First-principles data

compound & symmetry & theory & result \\
\hline
hexagonal K2W3Mo3Te6 & P-6 & r2SCAN+rVV10 & volume 26.5 Å³ per atom \\
cubic SrCu3Sn4O12 & Im-3 & r2SCAN meta-GGA & largest atomic moment 0.68 μB; magnetisation 0.15 T; lead of parallel spins over the best other order 1 meV per magnetic atom \\
tetragonal BeB2C2 & P-4n2 & r2SCAN meta-GGA & magnetic moment 0.00 μB per atom \\
cubic NpPtBi & F-43m & r2SCAN meta-GGA & formation energy -0.91 eV per atom \\